Calculated properties

Q: What does HSE06+D3(BJ) give for a neutral native zinc interstitial in Cd$_{2}$O$_{6}$Sn$_{3}$Zn in Cm, no. 8 (24 atoms/cell)?
A: The calculated widest gap in the density of states around E$_{F}$ is 1.578 eV and the calculated energy separation between the highest filled and lowest empty states is 1.578 eV.

Q: What does HSE06 give for a substitutional chlorine impurity at the oxygen site (4-fold site) in Ba$_{2}$LaO$_{6}$Ta in C2/m, no. 12 (1/24 substitution)?
A: The calculated widest gap in the density of states around E$_{F}$ is 4.899 eV and the calculated energy separation between the highest filled and lowest empty states is 0.000 eV.

Task: estimate the LAK result for a substitutional nitrogen impurity at the carbon site (next to 3 Si) in C$_{7}$Si$_{6}$Sn in R3, no. 146 (14.3% N doping).
Answer: calculated widest gap in the density of states around E$_{F}$ 2.270 eV and calculated energy separation between the highest filled and lowest empty states 0.000 eV

Q: What does HSE06 give for GeI$_{3}$Tl in Pnma, no. 62?
A: The calculated widest gap in the density of states around E$_{F}$ is 2.581 eV and the calculated energy separation between the highest filled and lowest empty states is 2.581 eV.

Q: What does HSE06 give for a substitutional selenium impurity at the phosphorus site in Cs$_{2}$P$_{2}$Pt in C2/c, no. 15 (1/12 substitution) (remark: doubtful)?
A: The calculated widest gap in the density of states around E$_{F}$ is 1.060 eV.

Q: What does r2SCANh give for a neutral missing tin atom in Sr2PbO4-type cadmium orthostannate (28 atoms/cell) (remark: doubtful)?
A: The calculated widest gap in the density of states around E$_{F}$ is 0.612 eV and the calculated energy separation between the highest filled and lowest empty states is 0.612 eV.

Q: What does HSE06 give for a substitutional chlorine impurity at the sulfur site in manganese monosulfide in I$\bar{4}$m2, no. 119 (1/16 substitution)?
A: The calculated widest gap in the density of states around E$_{F}$ is 2.726 eV and the calculated energy separation between the highest filled and lowest empty states is 0.000 eV.

Task: estimate the sX-LDA result for Ta substituting for Pb in galena (PbS) in Fm-3m (1 in 16) (remark: doubtful: the moment doesn't fit the electron count, so bands are partly filled on this k-mesh).
Answer: calculated widest gap in the density of states around E$_{F}$ 0.861 eV, calculated energy separation between the highest filled and lowest empty states 0.000 eV, total magnetic moment per cell 2 μ_B and largest on-site spin moment 1.238 μ_B
As measured, undoped PbS (Fm-3m) has a band gap of 0.39 eV (300 K).

Q: What does r2SCAN+D4 give for Sr substituting for Cs (19-fold site) in Cs2NaGaF6 in R-3m (1 in 8)?
A: The calculated widest gap in the density of states around E$_{F}$ is 3.834 eV and the calculated energy separation between the highest filled and lowest empty states is 1.264 eV.

Task: estimate the PBEsol result for a substitutional manganese impurity at the aluminum site in monoclinic aluminium niobate (1/6 substitution) (remark: doubtful).
Answer: calculated widest gap in the density of states around E$_{F}$ 1.409 eV

Task: estimate the DD-r2SCANH result for a substitutional phosphorus impurity at the oxygen site (site 2 of 4) in B$_{2}$KO$_{6}$Ta in Pmn2$_{1}$, no. 31 (1/24 substitution) (remark: doubtful).
Answer: calculated widest gap in the density of states around E$_{F}$ 3.381 eV

Q: What does r2SCAN+D4 give for a substitutional gallium impurity at the cadmium site in CdMgS$_{6}$Zn$_{4}$ in R3, no. 146 (1/4 substitution) (remark: doubtful: the moment doesn't fit the electron count, so bands are partly filled on this k-mesh)?
A: The calculated widest gap in the density of states around E$_{F}$ is 2.421 eV and the calculated energy separation between the highest filled and lowest empty states is 0.000 eV.